Computed values

CdNa₆Cl₈ (space group Fm3̄m, cubic), neutral Na interstitial (Naᵢ), 30-atom supercell
functional: DFT (PBE)
maximum host-atom displacement: 0.274 Å

LaScTa2O8 (space group Cm), neutral O vacancy (site 4 of 8), 24-atom cell
functional: DFT (PBE)
maximum host-atom displacement: 0.388 Å

LiNO3 (space group R-3c), neutral O interstitial, 30-atom cell
functional: r2SCAN meta-GGA
maximum host-atom displacement: 0.390 Å

ordered AlSe₀.₅S₀.₅ (space group R3m, rhombohedral), neutral S interstitial (Sᵢ), 28-atom supercell
functional: PBE+D3(BJ)
maximum host-atom displacement: 0.947 Å